Calculated properties

- P at the Σ11 (113)[1-10] symmetric tilt grain boundary in fcc Rh, interstitial solute, N/A = 2.78 nm⁻²: DFT-r2SCAN shortest P-Rh distance 2.18 Å, Bader charge of the P solute 0.33 e, expansion normal to the boundary, relative to the clean one 0.26 Å